{"compound": "imidazole adsorbed on amorphous Si2N2O with 1.7 NH2, 3.4 OH and 3.4 NH per nm²", "system": "not dissociated, surface concentration 0.85E14 cm-2", "method": "r2SCAN+rVV10", "remark": "one small patch, and a learned potential made the glass; the surface is metastable, as it has a lower form", "surface distortion energy [eV]": 0.37, "molecular deformation energy on adsorption [eV]": 0.02, "interaction term of the adsorption energy, with adsorbate and surface in their deformed geometries [eV]": -1.25, "nonlocal dispersion contribution to the adsorption energy [eV]": -0.27}
{"compound": "Ta(NtBu)(NEt2)3 adsorbed on hydroxylated monoclinic HfO2(-111), with 2.3 terminal OH and 2.3 bridging OH per nm²", "system": "not dissociated, surface concentration 0.57E14 cm-2", "method": "r2SCAN+rVV10", "remark": "at best metastable, as a reacted form is lower in r2SCAN+rVV10", "surface distortion energy [eV]": 0.05, "molecular deformation energy on adsorption [eV]": 0.08, "interaction term of the adsorption energy, with adsorbate and surface in their deformed geometries [eV]": -1.68, "nonlocal dispersion contribution to the adsorption energy [eV]": -1.05}
{"compound": "atomic S adsorbed on α-quartz SiO2(0001) with 9.7 geminal silanols per nm²", "system": "surface concentration 0.70E14 cm-2", "method": "r2SCAN+rVV10", "remark": "at best metastable, as a reacted form is lower in r2SCAN+rVV10", "surface distortion energy [eV]": 0.71, "interaction term of the adsorption energy, with adsorbate and surface in their deformed geometries [eV]": -1.22, "nonlocal dispersion contribution to the adsorption energy [eV]": -0.13, "ΔZPE of adsorption [eV]": 0.04, "largest harmonic wavenumber of the adsorbed species [cm⁻¹]": 699}
{"compound": "SiH2(NHtBu)2 adsorbed on amorphous Al2O3 with 7.2 OH per nm²", "system": "not dissociated, surface concentration 0.45E14 cm-2", "method": "r2SCAN+rVV10", "remark": "one small patch, and a learned potential made the glass; the surface is metastable, as it has a lower form", "surface distortion energy [eV]": 0.16, "molecular deformation energy on adsorption [eV]": 0.24, "interaction term of the adsorption energy, with adsorbate and surface in their deformed geometries [eV]": -1.66, "nonlocal dispersion contribution to the adsorption energy [eV]": -0.49}
{"compound": "SF6/O-terminated TiN(111), the O filling every site of the would-be next N layer", "system": "not dissociated, surface concentration 1.08E14 cm-2", "method": "r2SCAN+rVV10", "remark": "an idealized termination; at best metastable, as a reacted form is lower in r2SCAN+rVV10", "surface distortion energy [eV]": 0.00, "molecular deformation energy on adsorption [eV]": 0.00, "interaction term of the adsorption energy, with adsorbate and surface in their deformed geometries [eV]": -0.27, "nonlocal dispersion contribution to the adsorption energy [eV]": -0.22}
{"compound": "WF6 adsorbed on hydroxylated bixbyite Y2O3(111), with 3.1 bridging OH per nm²", "system": "coverage 0.52 per nm², intact", "method": "r2SCAN+rVV10", "remark": "a bond of the surface opens", "surface distortion energy [eV]": 5.21, "molecular deformation energy on adsorption [eV]": 5.17, "interaction term of the adsorption energy, with adsorbate and surface in their deformed geometries [eV]": -13.94, "nonlocal dispersion contribution to the adsorption energy [eV]": -0.41}
{"compound": "H2O on H-terminated 4H-SiC(000-1), all top-layer C dangling bonds capped by H", "system": "not dissociated, surface concentration 1.02E14 cm-2", "method": "r2SCAN+rVV10", "surface distortion energy [eV]": 0.01, "molecular deformation energy on adsorption [eV]": 0.00, "interaction term of the adsorption energy, with adsorbate and surface in their deformed geometries [eV]": -0.17, "nonlocal dispersion contribution to the adsorption energy [eV]": -0.08, "ΔZPE of adsorption [eV]": 0.04, "largest harmonic wavenumber of the adsorbed species [cm⁻¹]": 3879}
{"compound": "NH adsorbed on bare Mo(110)", "system": "coverage 0.89 per nm², intact", "method": "r2SCAN+rVV10", "surface distortion energy [eV]": 0.12, "molecular deformation energy on adsorption [eV]": 0.01, "interaction term of the adsorption energy, with adsorbate and surface in their deformed geometries [eV]": -6.11, "nonlocal dispersion contribution to the adsorption energy [eV]": -0.14, "ΔZPE of adsorption [eV]": 0.17, "largest harmonic wavenumber of the adsorbed species [cm⁻¹]": 3466}
{"compound": "atomic H adsorbed on fluorinated anatase TiO2(001), with 4.7 terminal F per nm²", "system": "surface concentration 0.78E14 cm-2", "method": "r2SCAN+rVV10", "remark": "a self-trapped state could be lower; the gap nearly closes, so it's sensitive to the cell and method; distant slab atoms move, so it may depend on the cell's size; the real surface's reconstruction is left out", "surface distortion energy [eV]": 1.55, "interaction term of the adsorption energy, with adsorbate and surface in their deformed geometries [eV]": -3.58, "nonlocal dispersion contribution to the adsorption energy [eV]": -0.07, "ΔZPE of adsorption [eV]": 0.32, "largest harmonic wavenumber of the adsorbed species [cm⁻¹]": 3573}
{"compound": "Co(CO)3(NO) adsorbed on bare CoSi2(111), ending in a Si-Co-Si trilayer", "system": "coverage 0.91 per nm², intact", "method": "r2SCAN+rVV10", "remark": "at best metastable, as a reacted form is lower in r2SCAN+rVV10", "surface distortion energy [eV]": 0.37, "molecular deformation energy on adsorption [eV]": 3.79, "interaction term of the adsorption energy, with adsorbate and surface in their deformed geometries [eV]": -5.96, "nonlocal dispersion contribution to the adsorption energy [eV]": -0.59}
{"compound": "tBuOH adsorbed on bare Ge(100), with buckled dimers (p(2×2))", "system": "not dissociated, surface concentration 0.78E14 cm-2", "method": "r2SCAN+rVV10", "surface distortion energy [eV]": 0.09, "molecular deformation energy on adsorption [eV]": 0.08, "interaction term of the adsorption energy, with adsorbate and surface in their deformed geometries [eV]": -1.18, "nonlocal dispersion contribution to the adsorption energy [eV]": -0.34}
{"compound": "W(CO)6 adsorbed on Si(100)-(2×1) with one NH2 and one H per dimer, all NH2 on the same side of the row", "system": "not dissociated, surface concentration 0.85E14 cm-2", "method": "r2SCAN+rVV10", "surface distortion energy [eV]": 0.08, "molecular deformation energy on adsorption [eV]": 0.01, "interaction term of the adsorption energy, with adsorbate and surface in their deformed geometries [eV]": -0.53, "nonlocal dispersion contribution to the adsorption energy [eV]": -0.42}